DFT results

Task: estimate the r2SCAN result for CdSe(0001) contacted by Al.
Answer: interface energy per unit area 0.312 J/m²

Task: estimate the r2SCAN result for ZnS(110) contacted by TiC.
Answer: interface energy per unit area 0.188 J/m²

Task: estimate the r2SCAN result for Be on BP(110).
Answer: interface energy per unit area 2.22 J/m²

Q: What does r2SCAN give for NiSb on ZnS(110)?
A: The interface energy per unit area is 1.11 J/m².

Task: estimate the r2SCAN result for ZnSe(110) contacted by V3Si.
Answer: interface energy per unit area 0.950 J/m²

Q: What does r2SCAN give for Sb on InGaP2(110)?
A: The interface energy per unit area is 0.591 J/m².

Q: What does r2SCAN give for CoSi2 on In2AsP(110)?
A: The interface energy per unit area is 1.40 J/m².

Q: What does r2SCAN give for Si(111) contacted by Ti?
A: The interface energy per unit area is -1.70 J/m².

Task: estimate the r2SCAN result for ZnTe(110) contacted by TaC.
Answer: interface energy per unit area 1.49 J/m²

Q: What does r2SCAN give for InAlP2(001) contacted by Gd3Si5?
A: The interface energy per unit area is -0.213 J/m².

Q: What does r2SCAN give for Ga2AsSb(001) contacted by Sn?
A: The interface energy per unit area is 0.435 J/m².

Task: estimate the r2SCAN result for InGaAs2(001) contacted by Hf.
Answer: interface energy per unit area -0.767 J/m²